First-principles data

Formula  Space group  Case  Functional  Remark  Result
YScPt2  P21/m  -  DFT (PBEsol)  -  DOS within ~0.4 eV of E_F 0.534 states/eV per atom
Ti2TaRu3  Cmmm  (100) surface, 8.7 Å film  DFT (r2SCAN)  -  mean nearest-neighbor separation 2.604 angstrom; film thickness measured between the outermost atomic centers 6.680 angstrom; minimum distance between any two atoms 2.534 angstrom
Au2Pd3Sn2  C2/m  -  MACE-MPA-0 (machine-learned potential)  doubtful: it relaxed to a cell whose proportions differ from the given one's by over 8%  heat of formation -0.3 eV per atom
In4PAs3  Pmn21  (100) surface, 8.5 Å film  hybrid DFT (HSE06)  -  theoretical band gap 1.6 eV
RuPt7Al8  Pm-3m  -  PET-OMat-S (machine-learned potential)  -  bulk modulus K 187 GPa
Pt5Cu  Cmmm  -  DFT (PBEsol)  -  DOS within ~0.4 eV of E_F 1.067 states/eV per atom
Hf2Mo2C3Si  P3m1  P substituting for C (site 1 of 6), 16.7% P  PBEsol+DMFT  -  largest lasting magnetic moment of any d shell in the paramagnetic regime 0.192 Bohr magnetons; maximum equal-time d-shell moment 1.754 Bohr magnetons
MnZnCr3AlSe8  R3m  -  DFT-LDA  -  magnetization M 1.0 μB/atom
ordered Rb0.5K0.5Ba2BiO5  C2/m  -  MACE-MPA-0 (machine-learned potential)  -  bulk modulus K 64 GPa
rutile-type WO2  -  -  DFT (PBEsol)  -  DOS within ~0.4 eV of E_F 0.280 states/eV per atom
Ge13Si  R3  phosphorus at the germanium position (site 5 of 5), 1 in 52  DFT (r2SCAN)  -  unit-cell edge length a 10.59 angstrom; cell length c 9.806 angstrom; average distance from the dopant site to its 4 nearest neighbors 2.414 angstrom; change in average atomic volume 0.303 %
HfAg3 (100)  P4/nmm  9.6 Å film  DFT (PBEsol)  -  work function 3.9 eV
Cu3GeO4  Pmn21  -  DFT (PBEsol)  -  volume per atom 11 Å³/atom
Li12As2BiP  Imm2  -  vdW-DF  -  E_mix (ref. Li6AsBi and Li6AsP, both P-6m2) 5.325 meV/atom
AgInSiSe4  I-4  zinc at the indium position, 1 in 5  hybrid DFT (HSE06)  -  theoretical largest gap near E_F 2.293 eV; theoretical HOMO-LUMO gap 0.000 eV
ordered ZrSiTe0.5Se0.5  P4mm  indium at the silicon position, 1 in 8  r2SCAN+rVV10  -  DOS within ~0.4 eV of E_F 0.236 states/eV per atom
Ti6Ru7Al16  Fm-3m  -  MGGAC  -  DOS within ~0.4 eV of E_F 0.683 states/eV per atom
HfSi2  C2/c  niobium at the hafnium position, 1 in 10  DFT (PBEsol)  -  DOS within ~0.4 eV of E_F 0.296 states/eV per atom
BaPtZn  P-6m2  (11-20) surface, 4.4 Å film  DFT (r2SCAN)  -  work function 2.6 eV
MgScAu2  P63/mmc  neutral magnesium-on-scandium antisite, 32-atom cell  DFT (PBEsol)  -  DOS within ~0.4 eV of E_F 0.544 states/eV per atom
TiNbWCo9  Amm2  -  DFT (r2SCAN)  -  unit-cell edge length a 3.568 angstrom; b-axis lattice constant 5.041 angstrom; cell length c 15.13 angstrom
Ni5Cu  P4/mmm  -  hybrid DFT (HSE06)  doubtful: the cells may be in different spin or electronic states, so their differences needn't come from the stated change  DOS within ~0.2 eV of E_F 0.417 states/eV per atom; spin polarization around the Fermi energy -48.42 %; largest on-site spin moment 1.020 Bohr magnetons
Sr6Pt2Au  P-31m  -  PET-MAD-S 1.6 (machine-learned potential)  -  volume per atom 39 Å³/atom
Rb4HfTe4 (110)  I-42m  10.5 Å film  hybrid DFT (HSE06)  -  valence band maximum below the vacuum level 4.6 eV
TiRh5Ga4  P4/mmm  -  r2SCAN+SOC  -  DOS within ~0.2 eV of E_F 0.388 states/eV per atom
NiBi2F8  C2/m  sheet, 2 layers  rVV10  not the ground state; doubtful: this method may have relaxed the cell to another structure than the given one  valence band maximum below the vacuum level 7.5 eV
Cs3K2AuAs2  -  slab cut parallel to the (11-20) plane, about 9 Å thick (on the ordered crystal's own axes), with Ag for the outermost Au  hybrid DFT (HSE06)  -  valence band maximum below the vacuum level 2.6 eV
Sn4PtS9Se  Cm  2D sheet, 2 layers  HISS  -  theoretical E_g (direct) 2.640 eV
LaBiAl2O6  Imm2  titanium at the bismuth position, 1 in 4  BEEF-vdW  doubtful  theoretical largest gap near E_F 2.206 eV
Cd2HgS2Se  Imm2  chlorine at the selenium position, 1 in 5  MACE-MPA-0 (machine-learned potential)  -  substitutional energy -0.5 eV
Cr7Co  P4/mmm  middle pair  MACE-MPA-0 (machine-learned potential)  -  pair association energy (negative favors association) -0.235 eV
BaCu2Al  Pmmn  (010) surface, 10.4 Å film  DFT (PBEsol)  -  work function 3.4 eV